Simulation summary

At the hybrid DFT (HSE06) level, fluorite-type PtSn2 (Fm-3m) (r2SCAN structure) shows a ρ₀λ figure of merit in the constant-mean-free-path approximation of 14.8 ×10⁻¹⁶ Ω m².

At the TASK level, CaNi$_{2}$Si$_{2}$ (calcium nickel silicide) (I4/mmm, no. 139) (remark: not checked against measurements) shows a (ρ₀λ)_a, constant mean free path of 8.72 ×10⁻¹⁶ Ω m², a c-axis ρ₀λ figure of merit in the constant-mean-free-path approximation of 11.5 ×10⁻¹⁶ Ω m² and a (ρ₀λ)_avg, average over transport directions, constant mean free path of 9.49 ×10⁻¹⁶ Ω m².

At the LAK level, LuPd2Ge (Pnma) (r2SCAN structure, axes c < b < a) shows a (ρ₀λ)_a, constant mean free path of 41.9 ×10⁻¹⁶ Ω m², a ρ₀λ product along b (constant mean free path approximation) of 21.4 ×10⁻¹⁶ Ω m², a c-axis ρ₀λ figure of merit in the constant-mean-free-path approximation of 46.0 ×10⁻¹⁶ Ω m² and a ρ·λ (constant-MFP model, with ρ taken as 3/Tr σ) of 32.5 ×10⁻¹⁶ Ω m².

At the DFT (PBEsol) level, LiLaGe$_{2}$ (lithium lanthanum germanide) (Pnma, no. 62) (at the r2SCAN equilibrium geometry, lattice constants ordered b < a < c) shows a (ρ₀λ)_a, constant mean free path of 51.1 ×10⁻¹⁶ Ω m², a ρ₀λ product along b (constant mean free path approximation) of 24.4 ×10⁻¹⁶ Ω m², a c-axis ρ₀λ figure of merit in the constant-mean-free-path approximation of 58.3 ×10⁻¹⁶ Ω m² and a ρ·λ (constant-MFP model, with ρ taken as 3/Tr σ) of 38.6 ×10⁻¹⁶ Ω m².